{"compound": "Y₄MgZn₅", "space_group": "P4/mmm", "method": "DFT (r2SCAN)", "average partial charge on yttrium by Bader partitioning [e]": 1.46, "average partial charge on magnesium by Bader partitioning [e]": 1.49, "average partial charge on zinc by Bader partitioning [e]": -1.47}
{"compound": "NaYbNiWO₆", "space_group": "P2₁", "method": "hybrid DFT (HSE06)", "calculated smallest valence-to-conduction band separation at the same k-point [eV]": 4.23}
{"compound": "BaCa₂Al", "space_group": "P4/mmm", "method": "DFT (r2SCAN)", "L* (CIELAB colour)": 78, "redness (a*)": 2, "CIELAB yellow-blue coordinate b*": 2, "colour coordinate C* (CIELAB)": 3}
{"compound": "C₇H₈MnN₄O₃", "space_group": "P1̄", "method": "r²SCAN+rVV10", "effective mass of electrons in the layer plane [m0]": 2.4, "electron density-of-states effective mass [m0]": 3.5, "effective density of states at the conduction band edge at 300 K [cm⁻³]": 1.7e+20, "ΔE to next CB (same spin) [eV]": 0.14, "energy separation to the opposite-spin conduction band minimum [eV]": 0.02, "hole effective mass mp* [m0]": 7.3}
{"compound": "IrPd₂Pt₉", "space_group": "P4/mmm", "method": "DFT (r2SCAN)", "DOS at the Fermi level (SOC included) [per eV per atom]": 1.60}
{"compound": "Ba₄ZnTiTa₂O₁₂", "space_group": "P4/mmm", "method": "DFT (r2SCAN)", "abs(CQ) for Zn [MHz]": 4.29, "Zn NQR frequency ν_NQR (highest line) [MHz]": 1.29, "Ti-site Vzz [×10²¹ V/m²]": -1.23, "asymmetry parameter of the electric field gradient at Ti": 0.00, "abs(CQ) for Ti [MHz]": 7.36, "Ti NQR frequency ν_NQR (highest line) [MHz]": 1.58}
{"compound": "Zr₃Ni₂Ga₄", "space_group": "C2/m", "method": "DFT (r2SCAN)", "calculated Eg [eV]": 0.00}
{"compound": "SrSnO₃", "space_group": "Imma", "method": "DFT (r2SCAN)", "m*h,a [m0]": 1.3, "effective hole mass along the crystallographic c axis [m0]": 1.7, "effective mass of holes in the b direction [m0]": 3.2}
{"compound": "HfCrAl", "space_group": "Amm2", "method": "DFT (r2SCAN)", "average partial charge on hafnium by Bader partitioning [e]": 1.03, "average partial charge on chromium by Bader partitioning [e]": -0.61, "average partial charge on aluminum by Bader partitioning [e]": -0.42}
{"compound": "Hf₃Cu₂", "space_group": "I4/mmm", "method": "DFT (r2SCAN)", "first-neighbor distance r(Cu–Cu) [Å]": 2.59, "dNN(Hf–Cu) [Å]": 2.76, "first-neighbor distance r(Hf–Hf) [Å]": 3.11}
{"compound": "MgWRh₆", "space_group": "P4/mmm", "method": "DFT (r2SCAN)", "ε2 at 3 eV excluding the intraband (Drude) term": 24, "ε2 at 5 eV excluding the intraband (Drude) term": 5.8}
{"compound": "TbWB₄", "space_group": "Pbam", "method": "DFT (r2SCAN)", "stiffness coefficient c11 [GPa]": 510, "stiffness coefficient c12 [GPa]": 84.9, "stiffness coefficient c13 [GPa]": 106, "stiffness coefficient c22 [GPa]": 506, "stiffness coefficient c23 [GPa]": 115, "stiffness coefficient c33 [GPa]": 447}
{"compound": "Pb₃CuO₄", "space_group": "Cmcm", "method": "r²SCAN+rVV10", "effective mass of electrons in the layer plane [m0]": 0.99, "electron density-of-states effective mass [m0]": 1.9, "effective density of states at the conduction band edge at 300 K [cm⁻³]": 6.7e+19, "ΔE to next CB (same spin) [eV]": 0.02, "hole effective mass mp* [m0]": 0.97, "hole effective mass parallel to the layers [m0]": 0.65}
{"compound": "Ca2PtZn2", "space_group": "C2/m", "method": "DFT (r2SCAN)", "average atomic basin volume of calcium from Bader analysis [Å3]": 15.2, "average atomic basin volume of platinum from Bader analysis [Å3]": 31.2, "average atomic basin volume of zinc from Bader analysis [Å3]": 25.4}
{"compound": "FePt4", "space_group": "I4/m", "method": "DFT (r2SCAN)", "volume [Å^3/atom]": 14.8}
{"compound": "K₃Zn₄F₁₂", "space_group": "Im3̄m", "method": "DFT (r2SCAN)", "ε2 at 0.5 eV excluding the intraband (Drude) term": 0.89, "ε2 at 0.75 eV excluding the intraband (Drude) term": 0.21, "ε2 at 1 eV excluding the intraband (Drude) term": 0.08, "ε2 at 1.25 eV excluding the intraband (Drude) term": 0.34, "ε2 at 1.5 eV excluding the intraband (Drude) term": 0.21, "ε2 at 2 eV excluding the intraband (Drude) term": 0.34}
{"compound": "NH₄ReCl₆", "space_group": "C2/c", "method": "r²SCAN+rVV10", "abs(CQ) for Re [MHz]": 503, "Re NQR frequency ν_NQR (highest line) [MHz]": 137}
{"compound": "Ti₅NbRu₄", "space_group": "P4/mmm", "method": "DFT (r2SCAN)", "unscreened Drude plasma frequency ħω_p [eV]": 4.17, "unscreened plasma energy (minimum over polarisation directions) [eV]": 3.16, "lowest plasmon energy [eV]": 10.75, "solar absorptance of an opaque sample [%]": 41, "light transmittance τv of a 10 nm layer [%]": 12, "hyperbolic bandwidth [eV]": 0.00}
{"compound": "Cs₄FeO₃", "space_group": "P1̄", "method": "r²SCAN+U+rVV10 shifted to the HSE06 gap", "long-wavelength index of refraction": 1.93, "ion-clamped dielectric constant": 3.71, "refractive index at 589 nm": 2.02, "long-wavelength refractive-index anisotropy": 0.039, "optical anisotropy Δn (589 nm)": 0.058, "photon energy hν at the 1 per micron onset of direct absorption [eV]": 2.71}
{"compound": "Ni2RhTe4", "space_group": "P-1", "method": "DFT (r2SCAN)", "N_3d(EF) of Ni in states/(eV·Ni atom)": 0.60, "N_4d(EF) of Rh in states/(eV·Rh atom)": 0.35, "N_5s(EF) of Te in states/(eV·Te atom)": 0.025, "N_5p(EF) of Te in states/(eV·Te atom)": 0.34}
{"compound": "Na₂PbNpI₈", "space_group": "P2/m", "method": "r²SCAN+U", "number of electrons in occupied 5p states per I atom": 5.3, "iodine 5p band centre (filled states only, valence band top at zero) [eV]": -1.65}
{"compound": "Cs₂Ca₃Cl₈", "space_group": "C2/m", "method": "r²SCAN+rVV10", "volume [Å^3/atom]": 34.9}
{"compound": "Co₁₁Ni₄", "space_group": "P4₂/mnm", "method": "DFT (r2SCAN)", "first-neighbor distance r(Co–Co) [Å]": 2.24, "dNN(Co–Ni) [Å]": 2.31}
{"compound": "LiSrPdF₆", "space_group": "C2", "method": "hybrid DFT (HSE06)", "calculated Eg [eV]": 2.62}
{"compound": "YZnInSe3", "space_group": "Cmcm", "method": "r²SCAN+rVV10", "number of electrons in occupied 4p states per Se atom": 4.8, "selenium 4p band centre (filled states only, valence band top at zero) [eV]": -2.68}
{"compound": "Ba₂YOsO₆", "space_group": "Fm3̄m", "method": "DFT (r2SCAN)", "K/μ": 1.81, "longitudinal sound velocity vL [km s⁻¹]": 6.02, "S-wave velocity VS [km s⁻¹]": 3.40, "Debye-averaged speed of sound [km s⁻¹]": 3.78, "Debye characteristic temperature [K]": 459, "minimum phonon thermal conductivity [W m⁻¹ K⁻¹]": 1.2}
{"compound": "AgCu(BF₄)₂", "space_group": "P3̄m1", "method": "r²SCAN + spin-orbit coupling", "SOC-induced valence-band spin splitting [meV]": 0.00, "linear-in-k valence-band spin-splitting parameter [eV Å]": 0.00, "spin-orbit-induced spin splitting in the conduction band [meV]": 0.00, "conduction-band spin-splitting coefficient α [eV Å]": 0.00}
{"compound": "GaSiTe4", "space_group": "I-4", "method": "r²SCAN+rVV10", "formation enthalpy [eV/atom]": -0.12}
{"compound": "YPdSn", "space_group": "P-62m", "method": "DFT (r2SCAN)", "unscreened Drude plasma frequency ħω_p [eV]": 3.47, "unscreened plasma energy (minimum over polarisation directions) [eV]": 2.85, "lowest plasmon energy [eV]": 13.90, "solar absorptance of an opaque sample [%]": 51, "light transmittance τv of a 10 nm layer [%]": 34, "hyperbolic bandwidth [eV]": 0.00}
{"compound": "Ac2NCl3", "space_group": "Ibam", "method": "r²SCAN+rVV10", "average partial charge on actinium by Bader partitioning [e]": 2.14, "average partial charge on nitrogen by Bader partitioning [e]": -1.84, "average partial charge on chlorine by Bader partitioning [e]": -0.81}
{"compound": "CrAsTe4", "space_group": "P2/m", "method": "hybrid DFT (HSE06)", "calculated Eg [eV]": 0.00}
{"compound": "SrPdSi₃", "space_group": "I4mm", "method": "DFT (r2SCAN)", "ε2 at 3 eV excluding the intraband (Drude) term": 17, "ε2 at 5 eV excluding the intraband (Drude) term": 7.7}